VTiSSe3 (P3m1) by MACE-MPA-0 (machine-learned potential) (remark: doubtful: it includes the strain energy of another functional's geometry) → formation energy -0.91 eV per atom